{"formula": "H₂* → 2 H* on the Al-terminated (110) surface of Al₃Ti", "xc": "r2SCAN+rVV10//rev-vdW-DF2", "remark": "the same calculation in rev-vdW-DF2 missed its lab check; DFT didn't follow the whole path", "E_TS − E_IS, with the adsorbed reactant as initial state [eV]": 0.46, "transition-state energy relative to the gas-phase reactant [eV]": 0.41}
{"formula": "the gas-phase reaction [Sc(nPr)3]2 → 2 Sc(nPr)3", "xc": "r2SCAN-D4//PBE0-D3(BJ)", "remark": "not checked against measurements", "ΔH_diss(298 K) [kJ/mol]": 175.6}
{"formula": "low-density amorphous InGaZnO₄ (5.24 g/cm³)", "case": "O atom (bonded to 1 In, 1 Ga and 1 Zn; 3.11 Å from the defect) at an O vacancy holding one H (charge -1; as H on metal; the missing O was bonded to 2 Ga and 1 Zn; nearest metals Ga at 1.8 Å, Ga at 1.9 Å, Zn at 2.4 Å, Zn at 3.1 Å and Zn at 3.3 Å)", "xc": "r²SCAN", "remark": "such values missed their lab check; a learned potential made the glass; metals trap two of the electrons, and in HSE06 such forms are almost never as stable as charge +1", "nuclear quadrupole coupling constant C_Q of ¹⁷O [MHz]": 5.11, "quadrupole asymmetry parameter η": 0.62}
{"formula": "gaseous TaCpCl4⁺", "case": "doublet, cation of: tetrachloro(cyclopentadienyl)tantalum", "xc": "ωB97X-D3(BJ)", "minimum Hirshfeld atomic spin population ρ_s(Cl)": 0.00, "max. Hirshfeld spin on any one Cl atom": 0.49}
{"formula": "amorphous Si3N4", "case": "reaction Si-N + H2 → Si-H + H-N of one molecule with one Si-N bond, at one 1.74 Å bond picked as typical, with the attacked Si bonded to 4 N, and the leaving N to 3 Si at angles of 109° and 130° to the bond", "xc": "r2SCAN+rVV10", "remark": "this method missed its lab check on reaction energies; a learned potential made the glass; the attacked bond doesn't fully break", "ΔG_r (T = 25 °C, p_i = 1 bar for every gas) [eV]": 2.12, "ΔG_r (T = 400 °C, p_i = 1 bar for every gas) [eV]": 2.64, "ΔG_r (T = 900 °C, p_i = 1 bar for every gas) [eV]": 3.34}
{"formula": "CuAu-ordered GaAlAs2", "sg": "P-4m2", "case": "Co on Al's site, an ordered alloy", "xc": "r2SCAN with HSE06 band edges", "remark": "less sure for a partly filled d or f shell; a charge may not be stable; this method missed its lab check", "(0/2+) thermodynamic transition level above the valence band edge [eV]": 0.00, "(0/2+) thermodynamic transition level below the conduction band edge [eV]": 1.85}
{"formula": "amorphous In-Zn-O with In:Zn = 2:1", "case": "O atom (bonded to 3 In and 1 Zn; 3.38 Å from the defect) at interstitial H (charge -1; as H on metal; nearest metals Zn at 1.7 Å, In at 1.8 Å, Zn at 3.0 Å, In at 3.2 Å and In at 3.3 Å)", "xc": "r²SCAN", "remark": "such values missed their lab check; a learned potential made the glass; usually not the lowest form at this charge", "nuclear quadrupole coupling constant C_Q of ¹⁷O [MHz]": 3.16, "quadrupole asymmetry parameter η": 0.33}
{"formula": "Si0.5Ge0.5(100)-(2×1), with one H on each dimer atom", "case": "methylsilane adsorbed, 1.22 nm² cell", "xc": "transition-state theory on optB88-vdW//r2SCAN+rVV10", "remark": "not checked against measurements; one random arrangement of the alloy", "decadic logarithm of the molecular desorption rate constant in s⁻¹ at 150 °C": 12.2, "decadic logarithm of the molecular desorption rate constant in s⁻¹ at 250 °C": 12.7, "decadic logarithm of the molecular desorption rate constant in s⁻¹ at 350 °C": 13.0}